Task: estimate the DFT (PBEsol) result for Ca lattice sites left vacant at random in Al2Ca (space group Fd-3m) (5.9 per 100 lattice sites, or 18% of the Ca sites).
Answer: typical nearest-neighbor distance d(Ca–Ca) 3.46 Å, typical interatomic distance from calcium to the closest aluminum atom 3.20 Å and typical nearest-neighbor distance d(Al–Al) 2.77 Å

Q: What does DFT (PBEsol) give for randomly distributed substitutional Ca on Si sites in CaSi2 (space group R-3m) (6.1 per 100 lattice sites, or 9% of the Si sites) (remark: the lattice partly rebuilt itself on relaxing; a cell changed shape, which a film might not allow)?
A: The typical nearest-neighbor distance d(Ca–Ca) is 3.44 Å, the typical interatomic distance from calcium to the closest silicon atom is 2.91 Å and the typical nearest-neighbor distance d(Si–Si) is 2.38 Å.